MACE-MPA-0 (machine-learned potential) predicts that AsNbPTa in P3m1, #156 (remark: without LO-TO splitting) has a highest Γ-point phonon frequency of 263 cm⁻¹.

PBEsol predicts that Cd$_{3}$MgS$_{2}$Se$_{2}$ in Cm, #8 (remark: without LO-TO splitting) has a highest Γ-point phonon frequency of 339 cm⁻¹.

PBEsol gives Mg$_{2}$O$_{8}$Pt$_{3}$ in R$\bar{3}$m, #166 (remark: without LO-TO splitting) a highest Γ-point phonon frequency of 616 cm⁻¹.

PBE gives ordered Sn$_{0.5}$Si$_{0.5}$C in P6$_{3}$mc, #186 (remark: without LO-TO splitting) a highest Γ-point phonon frequency of 868 cm⁻¹.

SevenNet-l3i5 (machine-learned potential) predicts that AgBiOTe in P4/nmm (remark: without LO-TO splitting) has a highest Γ-point phonon frequency of 354 cm⁻¹.

PET-MAD-S 1.6 (machine-learned potential) predicts that ordered AlP$_{0.2}$As$_{0.8}$ in Cm, #8 (remark: without LO-TO splitting) has a highest Γ-point phonon frequency of 415 cm⁻¹.

PET-OMat-S+D3(BJ) (machine-learned potential) predicts that MoSeTe in Pnma (remark: without LO-TO splitting) has a highest Γ-point phonon frequency of 322 cm⁻¹.

PET-MAD-S 1.6+D3(BJ) (machine-learned potential) gives ordered Sb$_{2}$S$_{1.5}$Te$_{1.5}$ in Cm, #8 (remark: without LO-TO splitting) a highest Γ-point phonon frequency of 259 cm⁻¹.